When a (10-10)-oriented Nb2TaC3 surface in P-3m1, No. 164 (10.9 Å film) is calculated with PBE, the E_vac − EF is 4.11 eV.

When a (110)-oriented TaHfC2 surface in P4/mmm, No. 123 (4.5 Å film) is calculated with PBEsol, the surface energy γ is 2.06 J m-2.

We ran r²SCAN on Br substituting for O (site 2 of 3) in NaLaZr2O6 in Imm2 (1 in 18) and found that its substitution energy is 5.08 eV.

We ran PBEsol on a (010) thin film of Al5Mg (about 7 Å thick ({110} on the underlying cubic axes), with Zn for the outermost Al) and found that its calculated band gap Eg is 0.00 eV.

When a sheet of YCBr is calculated with PBE, the near-Fermi-level density of states (DOS, window half-width ≈ 0.4 eV) is 0.237 states/eV per atom.

We ran HSE06@PBE on ordered ZnSe0.5S0.5 in Pmn2_1, No. 31 and found that its calculated band gap Eg is 2.70 eV.

When Bi2SnMg in R3m, No. 160 is calculated with SevenNet-l3i5 (machine-learned potential) (remark: without LO-TO splitting), the highest-frequency Γ mode without LO–TO splitting is 210 cm-1.

We ran PBEsol on Zn2Ga2InAlO8 in Pm, No. 6 and found that its density is 5.841 g/cm3, its average nearest-neighbor distance ⟨dNN⟩ is 1.940 Å, its lattice parameter a is 5.602 Å, its b-axis lattice constant is 3.209 Å, its cell length c is 8.733 Å and its interaxial angle β in the conventional cell is 102.0 °.

We ran LDA on Mo3NbTaTi in Cmm2, No. 35 and found that its atomic volume is 15.7 Å³/atom.

When AlGaInP3 in Cm, No. 8 is calculated with PET-MAD-S 1.6 (machine-learned potential), the ΔHf is -0.53 eV per atom.

When germanium incorporated on the boron sublattice (Ge_{B}) (site 2 of 2) in Al2BAs3 in P3m1, No. 156 (1 in 6) is calculated with r²SCAN (remark: doubtful), the net spin magnetic moment per cell is 0.368 μ_B and the maximum site-projected spin moment is 0.043 μ_B.

When a neutral aluminum monovacancy (V_{Al}) (6-fold site) in Al3YO6 in C2/m, No. 12 (30-atom cell) is calculated with PBE, the average outward movement of the atoms coordinating the defect site is 0.234 Å and the largest atomic shift in the host crystal is 0.417 Å.

We ran PBEsol on a (101)-oriented TlCu2Se2 surface in I4/mmm, No. 139 (7.3 Å film) and found that its surface energy γ is 0.38 J m-2.

When indium incorporated on the magnesium sublattice (In_{Mg}) (site 2 of 2) in ordered Mg0.75Zn0.25Se in Cmmm, No. 65 (1 in 12) is calculated with PBEsol, the lattice parameter a is 7.685 Å, the b-axis lattice constant is 10.89 Å, the cell length c is 3.834 Å, the mean distance between the dopant and its 6 nearest neighbours is 2.763 Å and the relative change in mean atomic volume is 1.379 %.

We ran LDA on a (100)-oriented CuSr2O2Br2 surface in I4/mmm, No. 139 (6.0 Å film) and found that its surface energy γ is 1.19 J m-2.

When Cd substituting for Zn in MoSi2-type Ti2Zn in I4/mmm (1 in 9) is calculated with PBEsol, the near-Fermi-level density of states (DOS, window half-width ≈ 0.4 eV) is 0.905 states/eV per atom.

We ran rVV10 on 2H-tin(IV) sulfide and found that its atomic volume is 23.6 Å³/atom.

We ran PBE+D3(BJ) on a (11-20)-oriented ordered InP0.5As0.5 surface in R3m, No. 160 (8.6 Å film) (remark: doubtful: it includes the strain energy of another functional's geometry) and found that its surface energy γ is 0.69 J m-2.

We ran PBEsol on a sheet of In2SeS (remark: doubtful) and found that its electron affinity (EA) is 4.52 eV.

When Si7P in R-3m (far pair) is calculated with PBE, the E_int of the pair (< 0 for attraction) is 0.040 eV.

We ran PBEsol on Ga3As2N in I-4m2 (remark: doubtful: the cell and its end members may not have kept one structure) and found that its enthalpy of mixing ΔH_mix from the F-43m end members GaN and GaAs is 255.6 meV atom⁻¹.

When a (110) film of InN (about 8 Å thick, with Ti for the outermost In) is calculated with PBE, the near-Fermi-level density of states (DOS, window half-width ≈ 0.2 eV) is 0.503 states/eV per atom, the spin polarisation in the vicinity of the Fermi level is 64.91 % and the maximum site-projected spin moment is 0.378 μ_B.

We ran LDA on Sc6B2TlSn in Fm-3m and found that its atomic volume is 19.0 Å³/atom.

When the (010) face of TiSi (titanium monosilicide) in Cmmm, No. 65 (12.5 Å film) is calculated with revPBE, the E_vac − EF is 3.43 eV.

When a (11-20) film of NiAs (about 7 Å thick) is calculated with revPBE, the E_vac − EF is 4.78 eV.

We ran HSE06@PBE on ordered Si0.5Ge0.5 in P3m1, No. 156 and found that its calculated band gap Eg is 0.99 eV. When Si0.5Ge0.5 (alloy, amorphous) is measured, the optical gap is 1.45 eV (film, hydrogenated a-Si,Ge:H, about 50 at.% Ge, glow discharge, Tauc plot).

We ran PBEsol on the (11-20) surface of TiHfCN in R3m (9.4 Å film) and found that its average nearest-neighbor distance ⟨dNN⟩ is 2.087 Å, its slab thickness between the outermost nuclei is 7.833 Å and its shortest interatomic contact is 1.991 Å.

When AlMo4S8 in I-4m2, No. 119 is calculated with r²SCAN, the near-Fermi-level density of states (DOS, window half-width ≈ 0.4 eV) is 0.438 states/eV per atom, the spin polarisation in the vicinity of the Fermi level is -29.34 % and the maximum site-projected spin moment is 0.225 μ_B.

When AlGaIn2SbAs3 in Cm, No. 8 is calculated with r²SCAN (remark: doubtful: it includes the strain energy of another functional's geometry), the enthalpy of mixing ΔH_mix from the Cm end members In2GaAlSb4 and In2GaAlAs4 is 36.40 meV atom⁻¹.

When SnPbSTe in R3m, No. 160 is calculated with r²SCAN+rVV10 (remark: doubtful: the gap is so narrow that the bands may be inverted), the directionally averaged hole effective mass (harmonic mean) is 0.080 m0.

We ran AM05 on a (001) film of Sc2AlN3 (about 13 Å thick, with In for the outermost Sc) and found that its electron affinity (EA) is 3.04 eV.

We ran PBE on titanium incorporated on the gallium sublattice (Ti_{Ga}) (site 1 of 2) in InAlGa2O6 in R3, No. 146 (1 in 8) and found that its lattice parameter a is 5.163 Å, its cell length c is 13.68 Å, its mean distance between the dopant and its 6 nearest neighbours is 2.041 Å and its relative change in mean atomic volume is 1.019 %.